Simulation summary

[SevenNet-l3i5 (machine-learned potential)] TiNbN in No. 129: formation energy = -0.9 eV/atom
[HSE06 hybrid DFT] BiSO3F in No. 11: formation energy = -1.5 eV/atom
[DFT-LDA] Zn2ZrGe in No. 139: formation energy = -0.3 eV/atom
[LAK] gamma-CuI in F-43m: formation energy = -0.4 eV/atom [experimental value: formation enthalpy = -67.8 kJ/mol (marshite, 298 K)]
[SOGGA] MoV2S5Te in No. 156 (remark: doubtful: it includes the strain energy of another functional's geometry): formation energy = -0.8 eV/atom
[r2SCAN meta-GGA] NbY2KO6 in No. 12: formation energy = -3.3 eV/atom
[PET-OMat-S (machine-learned potential)] ordered Sn0.5Si0.5S2 in No. 82: formation energy = -0.5 eV/atom
[TPSS] CuTi2B2 in No. 65 (remark: doubtful: it includes the strain energy of another functional's geometry): formation energy = -0.7 eV/atom
[PET-OMAD-S (machine-learned potential)] KCu3S2 in P-3m1: formation energy = -0.5 eV/atom
[DFT-LDA] NbYP2 in No. 166: formation energy = -1.2 eV/atom
[DFT-LDA] Ga3InAs2SbP in No. 6: formation energy = -0.2 eV/atom
[r2SCAN meta-GGA] Al2Ga3InP6 in No. 25: formation energy = -0.6 eV/atom
[r2SCAN meta-GGA] GaAlIn2N3Sb in No. 8: formation energy = -0.2 eV/atom
[vdW-DF3-opt1] ordered Ba0.75Sr0.25 in No. 187: formation energy = 0.0 eV/atom
[PET-OMat-S (machine-learned potential)] Y2DySi6 in No. 166: formation energy = -0.5 eV/atom
[r2SCAN meta-GGA] GaAgGeO4 in No. 82: formation energy = -1.5 eV/atom
[PET-OMAD-S+D3(BJ) (machine-learned potential)] HgAl4As4Se in R3m: formation energy = -0.3 eV/atom
[HSE06 hybrid DFT] Co3NbSi4 in No. 146: formation energy = -0.1 eV/atom
[MS2] Cu4RhPtMg2 in No. 139 (remark: doubtful: it includes the strain energy of another functional's geometry): formation energy = -0.3 eV/atom
[PET-OMat-S (machine-learned potential)] Ga2Ag4La in No. 139: formation energy = -0.2 eV/atom
[optB86b-vdW] InSr2O3F in No. 129 (remark: doubtful: it includes the strain energy of another functional's geometry): formation energy = -2.7 eV/atom
[HSE06+D3(BJ)] BiSb3Se2Te4 in No. 6: formation energy = -0.2 eV/atom
[DFT (PBEsol)] ordered Cs0.5Rb1.5Se in No. 115: formation energy = -1.1 eV/atom
[HSE06 hybrid DFT] Al4Pd2Au in No. 65 (remark: doubtful: it includes the strain energy of another functional's geometry): formation energy = -0.7 eV/atom